Calculated properties

Calculations on MgCoF5 (space group C2/c, No. 15) with r²SCAN (remark: not the ground state) yield a lattice parameter along the a axis of 8.384 Å, a cell parameter along the b axis of 6.113 Å and a lattice parameter c of 7.260 Å.
With r2SCAN+D3(BJ)-ATM, we obtain for MgSc3Pd2 (space group P4/mmm, No. 123) an average volume per atom of 19.2 Å^3/atom.
With r²SCAN, we obtain for a neutral vacant manganese site (Va_Mn) in MgMn2Te4 (space group I41/amd, No. 141) (28-site supercell, all Δμ = 0 relative to the elemental phases) an energy of formation of 2.71 eV.
With GGA-PBEsol, we obtain for Pd substituting for Ru in Ru2B3 (space group P63/mmc) (3.57% Pd) a D(E) averaged from about 0.4 eV below to about 0.4 eV above E_F of 0.230 states/eV per atom.
Calculations on CsK2HSe2O8 (space group Cm, No. 8) with OFR2 yield an average volume per atom of 16.7 Å^3/atom.
With GGA-PBEsol, we obtain for face-centered cubic aluminum(001) surface (film thickness 12.0 Å) a D(E) averaged from about 0.2 eV below to about 0.2 eV above E_F of 0.436 states/eV per atom.
With GGA-PBEsol, we obtain for Y3Pd2(100) surface (space group P4/mbm, No. 127) (film thickness 11.5 Å) a γ_surf of 1.29 J/m^2.
With HSEsol, we obtain for a slab cut parallel to the (11-20) plane of KZrTe2 (~8 Å thick, indexed on the ordered crystal's axes, outermost K replaced by Rb) a calculated electronic band gap of 0.00 eV.
With r2SCAN+rVV10, we obtain for selenium incorporated on the chlorine sublattice (Se_Cl) (next to 6 Cs) in Cs3Ag2Cl3Br2 (space group Fmmm, No. 69) (site fraction 1/9) a substitutional energy of 3.22 eV.
Calculations on gold incorporated on the zinc sublattice (Au_Zn) (site 1 of 3) in SrZn11 (space group I41/amd, No. 141) (site fraction 1/22) with r2SCAN+SOC yield a D(E) averaged from about 0.4 eV below to about 0.4 eV above E_F of 0.196 states/eV per atom.
With HSE, we obtain for a neutral Nb-on-Zr antisite in a sheet of HfZrNbS6 (36-atom cell) a D(E) averaged from about 0.4 eV below to about 0.4 eV above E_F of 0.253 states/eV per atom.
Calculations on Cd5InHg2Zn4S12 (space group P3m1, No. 156) (large pair separation) with HSE yield a calculated largest gap near E_F of 1.169 eV and a calculated HOMO-LUMO energy gap ΔE_HL of 0.000 eV.
With r²SCAN, we obtain for LaAlSiO5 (space group C2/c, No. 15) (remark: doubtful) a hole effective mass m_h* harmonically averaged over directions of 3.135 mₑ.
With r²SCAN, we obtain for tungsten incorporated on the cadmium sublattice (W_Cd) in cadmium silicon phosphide chalcopyrite (site fraction 1/8) a lattice parameter along the a axis of 5.624 Å, a lattice parameter c of 10.62 Å, an average nearest-neighbor distance at the 4-coordinate dopant site of 2.363 Å and a relative change in volume per atom of -1.162 %.
With PET-OMat-S (machine-learned potential), we obtain for YFe4Si2 (space group P42/mnm, No. 136) an average volume per atom of 13.3 Å^3/atom.
Calculations on iridium incorporated on the tantalum sublattice (Ir_Ta) in D022 tantalum trialuminide (space group I4/mmm, No. 139) (site fraction 1/9) with HSE yield a substitutional energy of 0.11 eV.